[GGA-PBEsol] EuAgSeF, (101)-oriented film, about 11 Å thick, with S for the outermost Se: magnetic moment per atom = 1.7 μB per atom
[optB88-vdW] Co3Cu2 in R-3m, rhombohedral, (10-11) facet, 4.3 Å film: magnetic moment per atom = 1.0 μB per atom
[HSE] MoRu4Co in P-6m2, hexagonal, (11-20) facet, 8.1 Å film: magnetic moment per atom = 0.7 μB per atom
[GGA-PBEsol] Rb3NiO2, (100)-oriented film, about 9 Å thick (remark: doubtful): magnetic moment per atom = 0.2 μB per atom
[HSE] TaCrGe, (10-10)-oriented film, about 12 Å thick (on the ordered crystal's own axes): magnetic moment per atom = 0.4 μB per atom
[GGA-PBEsol] CrCo5 in Cm, monoclinic, (010) facet, 4.9 Å film: magnetic moment per atom = 1.2 μB per atom
[optB88-vdW] Mn2ZrWO8 in Cmmm, orthorhombic (remark: not the ground state): magnetic moment per atom = 0.7 μB per atom
[HSE12s] FePd2Ni5 in I4/mmm, tetragonal, (100) facet, 5.5 Å film: magnetic moment per atom = 1.1 μB per atom
[LDA] rock-salt neptunium arsenide, (001) facet, 11.4 Å film: magnetic moment per atom = 1.9 μB per atom
[TASK] wolframite-type iron vanadate in P2/c, monoclinic, (001) facet, 7.1 Å film (remark: not the ground state): magnetic moment per atom = 0.8 μB per atom
[GGA-PBEsol] Sc4FeZn3 in P4/mmm, tetragonal, (110) facet, 11.3 Å film: magnetic moment per atom = 0.1 μB per atom
[HSE] Ca4FeO5 in I4/m, tetragonal, (100) facet, 7.3 Å film: magnetic moment per atom = 0.4 μB per atom
[BEEF-vdW] TaMnRh6 in P4/mmm: magnetic moment per atom = 0.4 μB per atom
[HSE] CoPt3Cu3Ni in C2, monoclinic: magnetic moment per atom = 0.5 μB per atom
[HSE03] PdFeTe2 in P-3m1, trigonal: magnetic moment per atom = 0.7 μB per atom
[r²SCAN] FePd3Ni4 in I4/mmm, tetragonal: magnetic moment per atom = 0.9 μB per atom
[HSE] Nd2BiSb3O8I2 in I4mm, tetragonal: magnetic moment per atom = 0.4 μB per atom
[HSE] ZrRuFeSn in F-43m, cubic, (110) facet, 6.7 Å film (remark: doubtful): magnetic moment per atom = 0.5 μB per atom
[HSE] TlAgMnSnBr6 in R3, rhombohedral: magnetic moment per atom = 0.5 μB per atom
[r²SCAN] MnCo3 in P-6m2, hexagonal, (11-20) facet, 3.7 Å film: magnetic moment per atom = 2.5 μB per atom
[GGA-PBEsol] V3Co5 in Cmmm, orthorhombic: magnetic moment per atom = 0.0 μB per atom
[r²SCAN] Ta6Fe7 in R-3m, (10-11) surface, 8.2 Å film: magnetic moment per atom = 1.2 μB per atom
[LDA] Mn5Te6 in R-3: magnetic moment per atom = 1.4 μB per atom
[HISS] Nb8Mn3Fe5 in Pm-3m, cubic: magnetic moment per atom = 0.6 μB per atom